DFT results

* rearranged form of amorphous SiO2 with F, one impact of a neutral 35 eV Ar atom, incident along the normal, aimed at a point 0.1 Å from the highest Si atom, on a line that passes 0.89 Å from F 0.8 Å above the top and 0.10 Å from Si 0.4 Å below the top, slab at 0 K, depths below the host's highest atom, negative above it: r2SCAN molecular dynamics (remark: one trajectory, not a mean; a learned potential made the glass) kinetic energy of the projectile (at 1 fs) 35.01 eV, kinetic energy of the projectile (at 6 fs) 34.89 eV, kinetic energy of the projectile (at 11 fs) 33.38 eV, kinetic energy of the projectile (at 16.4 fs) 25.14 eV, kinetic energy of the projectile (at 17.5 fs) 22.54 eV, kinetic energy of the projectile (at 23.9 fs) 13.66 eV
* HfO2(-111) (monoclinic, clean surface), one impact of a neutral 50 eV Ar atom, incident 30° off normal, on a line 0.55 Å from Hf 1.2 Å below the top and 1.68 Å from O 0.6 Å below the top, slab at 0 K, depth measured down from the highest host atom, negative above it: r2SCAN molecular dynamics (remark: one trajectory, not a mean) kinetic energy of the projectile (at 0.8 fs) 50.03 eV, kinetic energy of the projectile (at 5 fs) 50.04 eV, kinetic energy of the projectile (at 9.2 fs) 49.94 eV, kinetic energy of the projectile (at 13.4 fs) 49.04 eV, kinetic energy of the projectile (at 17.7 fs) 41.44 eV, kinetic energy of the projectile (at 22.9 fs) 7.63 eV
* β-Si3N4(0001) surface with 6.0 NH2/nm² and 6.0 NH/nm², one impact of a neutral 50 eV Ar atom, perpendicular incidence, aimed 0.1 Å off the highest Si atom, path 0.52 Å from H (0.9 Å above the top) and 0.98 Å from N (at the top), substrate at 0 K, depths from the host's highest atom, positive downward, negative above: r2SCAN molecular dynamics (remark: one trajectory, not a mean) kinetic energy of the projectile (at 29.3 fs) 15.99 eV, kinetic energy of the projectile (at 31.8 fs) 10.02 eV, kinetic energy of the projectile (at 60 fs) 2.16 eV, kinetic energy of the projectile (at 93.5 fs) 3.24 eV, kinetic energy of the projectile (at 124.1 fs) 3.27 eV, kinetic energy of the projectile (at 155.5 fs) 3.27 eV
* Si(100)-(2×1), with one Br on each dimer atom, one impact of a neutral 15 eV Ar atom, incident along the normal, aimed at a point 0.1 Å from the middle of the widest gap between the top atoms, on a line that passes 1.90 Å from Si 1.2 Å below the top and 0.15 Å from Si 2.5 Å below the top, slab at 0 K, depths below the host's highest atom, negative above it: r2SCAN molecular dynamics (remark: the total energy wasn't well conserved; one trajectory, not a mean) kinetic energy of the projectile (at 163.8 fs) 0.15 eV, kinetic energy of the projectile (at 370.8 fs) 0.66 eV, kinetic energy of the projectile (at 577.5 fs) 0.24 eV
* (2×1) O overlayer of 0.5 ML coverage on Mo(110), O in threefold hollows, one impact of a neutral 15 eV Ar atom, impinging along the normal, 0.1 Å off the middle of the widest gap between top atoms, lateral distances 1.57 Å to Mo sitting 0.1 Å below the top and 1.60 Å to Mo sitting 0.1 Å below the top, 0 K slab, depths referenced to the host's top atom (positive below, negative above): r2SCAN molecular dynamics (remark: one trajectory, not a mean) kinetic energy of the projectile (at 57.1 fs) 0.60 eV, kinetic energy of the projectile (at 78.1 fs) 2.60 eV, kinetic energy of the projectile (at 96.1 fs) 3.25 eV, kinetic energy of the projectile (at 111.1 fs) 3.43 eV, kinetic energy of the projectile (at 126.1 fs) 3.47 eV, kinetic energy of the projectile (at 141.1 fs) 3.46 eV
* bare a-InGaZnO4, one impact of a neutral 25 eV Ar atom, incidence ⊥ surface, O 0.86 Å off the incident axis at depth 2.0 Å, Zn 1.02 Å off it at depth 2.0 Å, slab T = 0 K, depth from the top host atom (+ below, − above): r2SCAN molecular dynamics (remark: one trajectory, not a mean; a learned potential made the glass) kinetic energy of the projectile (at 70.7 fs) 2.34 eV, kinetic energy of the projectile (at 88.7 fs) 2.39 eV, kinetic energy of the projectile (at 106.7 fs) 2.40 eV, kinetic energy of the projectile (at 124.7 fs) 2.40 eV, kinetic energy of the projectile (at 142.5 fs) 2.40 eV
* pristine MgO(100), one impact of a neutral 25 eV Ar atom, along the surface normal, aimed 0.1 Å off the outermost atom (O), line of flight 0.09 Å from O at the top and 0.10 Å from Mg 2.1 Å down from the top, substrate at 0 K, depths positive below the host's highest atom, negative above: r2SCAN molecular dynamics (remark: the total energy wasn't well conserved; one trajectory, not a mean) kinetic energy of the projectile (at 1.2 fs) 25.03 eV, kinetic energy of the projectile (at 7.1 fs) 24.93 eV, kinetic energy of the projectile (at 13.1 fs) 23.76 eV, kinetic energy of the projectile (at 19.4 fs) 16.97 eV, kinetic energy of the projectile (at 22.4 fs) 11.74 eV, kinetic energy of the projectile (at 30 fs) 3.48 eV
* pristine tungsten (110) surface, one impact of a neutral 5 eV H atom, θ = 0° from the surface normal, impact parameter b = 0.87 Å (W, top layer) and 0.84 Å (W, depth 2.1 Å), T_slab = 0 K, depth = 0 at the topmost host atom, negative above: r2SCAN molecular dynamics (remark: one trajectory, not a mean; leaves out the loss to the electrons, which may be larger) kinetic energy of the projectile (at 9.5 fs) 6.16 eV, kinetic energy of the projectile (at 11.5 fs) 4.68 eV, kinetic energy of the projectile (at 16.7 fs) 7.03 eV, kinetic energy of the projectile (at 21.9 fs) 6.23 eV, kinetic energy of the projectile (at 29.7 fs) 5.08 eV, kinetic energy of the projectile (at 35.8 fs) 4.91 eV